Computed values

With GGA-PBEsol, we obtain for S incorporated on the B sublattice in Th3B2C3 (P2/m) (1/8 substitution) a density of states within about 0.4 eV of the Fermi level of 0.350 states/eV per atom.